r2SCAN+D3(BJ) gives Hf$_2$Sn$_3$S$_4$Se$_6$ (P3m1) a cell length a of 3.737 Å, a c-axis length of 30.56 Å, a D$_{calc}$ of 5.910 g/cm3 and an avg. NN distance r$_{NN}$ of 2.633 Å.